Calculated properties

Calculations on InSi₂SrZn (Imm2, orthorhombic) with PBEsol yield a formation energy of -0.20 eV per atom.

Calculations on AlAs₃B₂InP (Cm, monoclinic) with LAK (remark: doubtful: it includes the strain energy of another functional's geometry) yield a formation energy of 0.00 eV per atom.

With LDA, we obtain for CoSnZn₂ (P6₃/mmc, hexagonal) (remark: doubtful: it includes the strain energy of another functional's geometry) a formation energy of 0.04 eV per atom.

Calculations on Ag₂AuNi (R3m, rhombohedral) with HSE06 (remark: doubtful) yield a formation energy of 0.04 eV per atom.

Calculations on CSi₆Sn₃ (Cm, monoclinic) with r2SCAN yield a formation energy of 0.28 eV per atom.

With MS-PBEl, we obtain for TaNi (P4/nmm) a formation energy of -0.23 eV per atom.

Calculations on PSSe₂Tl (Immm, orthorhombic) with PET-OMAD-S (machine-learned potential) yield a formation energy of -0.22 eV per atom.

Calculations on HfSe₆Ti₂ (R3̄, rhombohedral) with rVV10 yield a formation energy of -1.14 eV per atom.

Calculations on Al₅TaTi₂ (I4/mmm, tetragonal) with PET-OMAD-S (machine-learned potential) yield a formation energy of -0.33 eV per atom.

With HSE06, we obtain for Al₆Ga₂Ru (P6̄2m, hexagonal) a formation energy of -0.27 eV per atom.

Calculations on MoIr3 (P63/mmc) with PET-OMAD-S (machine-learned potential) yield a formation energy of -0.34 eV per atom.

With PBEsol, we obtain for niobium oxydiiodide (C2, monoclinic) (remark: doubtful: it includes the strain energy of another functional's geometry) a formation energy of -1.48 eV per atom.

With r2SCAN, we obtain for Cl₃GaRb (C2/m, monoclinic) a formation energy of -1.73 eV per atom.

With RPA@r²SCAN, we obtain for AlCs₂F₆Rb (Fm3̄m, cubic) (remark: doubtful: it includes the strain energy of another functional's geometry) a formation energy of -3.43 eV per atom.

With RPA@r²SCAN, we obtain for Hf4O (Pm-3m) a formation energy of -1.07 eV per atom.

Calculations on CaGa₂Si₂ (P6₃/mmc, hexagonal) with PBEsol yield a formation energy of -0.23 eV per atom.

Calculations on RuW₃ (Immm, orthorhombic) with r2SCAN yield a formation energy of 0.16 eV per atom.

Calculations on Lu2Pd2Ge (Immm) with PBEsol yield a formation energy of -0.87 eV per atom.

With optB88-vdW, we obtain for AlCu₇ (Fm3̄m, cubic) a formation energy of -0.09 eV per atom.

With r2SCAN, we obtain for GaGe₃Ni₄ (Im3̄m, cubic) a formation energy of -0.06 eV per atom.

With r2SCAN, we obtain for B₂TiW₂ (P4/mbm, tetragonal) a formation energy of -0.61 eV per atom.

Calculations on Ge₇Si₄Sn (P3m1, trigonal) with PBEsol yield a formation energy of 0.07 eV per atom.

With r²SCAN+rVV10, we obtain for S₂Se₂SnW (P3̄m1, trigonal) a formation energy of -0.42 eV per atom.

With TPSS, we obtain for Cd₄S₃Se (P3m1, trigonal) a formation energy of -0.61 eV per atom.

With AM05, we obtain for La₂Zn (P4/mmm, tetragonal) a formation energy of -0.18 eV per atom.

With SCAN+rVV10, we obtain for GaPt₆Zn (Cmmm, orthorhombic) a formation energy of -0.32 eV per atom.

With HSE06, we obtain for C₅Nb₂Si₂Ti (P3m1, trigonal) a formation energy of -0.09 eV per atom.

Calculations on AgBi₂O₆Ru (R3, rhombohedral) with SevenNet-l3i5 (machine-learned potential) yield a formation energy of -0.91 eV per atom.

Calculations on SSb₂Se₂ (C2/m, monoclinic) with HSE06+D3(BJ) yield a formation energy of -0.27 eV per atom.

With LDA, we obtain for K2Ca2BiAs (P4mm) a formation energy of -0.83 eV per atom.

Calculations on LiMg₅ (P6̄2m, hexagonal) with LDA yield a formation energy of -0.03 eV per atom.

Calculations on HfTiZnIn (P4mm) with SCAN (remark: doubtful: it includes the strain energy of another functional's geometry) yield a formation energy of -0.27 eV per atom.